{"compound": "Si", "system": "Ga substitutional adjacent to an interstitial Fe atom, charge +1, spin 2, about Cs symmetry, nucleus: Si with 4 Si at 2.35 to 2.36 Å, 4.8 Å from the atom with the most spin, mean of 2 alike", "method": "HSE06", "remark": "the isotropic part lacks core polarization", "isotropic ²⁹Si hyperfine coupling a [MHz]": -3.60, "axial ²⁹Si hyperfine coupling b (A∥ = a + 2b) [MHz]": -1.31}
{"compound": "4H-SiC", "space_group": "P6₃mc", "system": "Al-for-Si substitution adjacent to a vacant C site, 4H polytype, charge 0, spin 1/2, on the hexagonal site of C and the quasi-cubic site of Si, about Cs symmetry, nucleus: Si with 4 C at 1.88 to 1.89 Å, 3.04 Å from the atom with the most spin, mean of 2 alike", "method": "HSE06", "remark": "the isotropic part lacks core polarization", "isotropic ²⁹Si hyperfine coupling a [MHz]": -21.8, "axial ²⁹Si hyperfine coupling b (A∥ = a + 2b) [MHz]": -1.91}
{"compound": "β-Si3N4", "space_group": "P63/m", "system": "B on Si's site next to C on N's site, charge +1, spin 1/2, on the N site with 3 Si at a mean 1.73 Å, about C1 symmetry, nucleus: Si with 3 N at 1.72 to 1.73 Å and 1 C at 1.88 Å, 1.88 Å from the atom with the most spin", "method": "r²SCAN on HSE06 geometries", "remark": "the isotropic part lacks core polarization", "isotropic ²⁹Si hyperfine coupling a [MHz]": 38.0, "axial ²⁹Si hyperfine coupling b (A∥ = a + 2b) [MHz]": -2.37}
{"compound": "zinc-blende Si₀.₅Ge₀.₅", "system": "vacant Si site adjacent to an interstitial H atom, an ordered alloy, charge -2, spin 1/2, about Cs symmetry, nucleus: Si with 4 Ge at 2.40 Å, 6.19 Å from the atom with the most spin, mean of 2 alike", "method": "PBEsol on HSE06 geometries", "remark": "the isotropic part lacks core polarization", "isotropic ²⁹Si hyperfine coupling a [MHz]": -7.37, "axial ²⁹Si hyperfine coupling b (A∥ = a + 2b) [MHz]": -0.84}
{"compound": "Si2N2O", "space_group": "Cmc21", "system": "vacancy of N next to a vacancy of Si, charge +1, spin 1, about C1 symmetry, nucleus: Si with 2 O at 1.63 to 1.64 Å and 2 N at 1.72 to 1.93 Å, part of the defect, 3.31 Å from the atom with the most spin", "method": "DD-PBE0 on HSE06 geometries", "remark": "the isotropic part lacks core polarization", "isotropic ²⁹Si hyperfine coupling a [MHz]": -7.88, "axial ²⁹Si hyperfine coupling b (A∥ = a + 2b) [MHz]": -1.58}
{"compound": "alpha-quartz SiO2", "space_group": "P3221", "system": "Al on Si's site next to F on O's site, charge -1, spin 1/2, about C1 symmetry, nucleus: Si with 3 O at 1.63 to 1.65 Å, with the most spin", "method": "HSE06", "remark": "this charge is never the stable one; the isotropic part lacks core polarization", "isotropic ²⁹Si hyperfine coupling a [MHz]": -1230, "axial ²⁹Si hyperfine coupling b (A∥ = a + 2b) [MHz]": -50.5}
{"compound": "HfSiO₄", "space_group": "I4₁/amd", "system": "hafnium–oxygen divacancy, charge -3, spin 1/2, about Cs symmetry, nucleus: Si with 3 O at 1.63 Å, with the most spin", "method": "DD-PBE0 on HSE06 geometries", "remark": "the isotropic part lacks core polarization", "isotropic ²⁹Si hyperfine coupling a [MHz]": -848, "axial ²⁹Si hyperfine coupling b (A∥ = a + 2b) [MHz]": -53.3}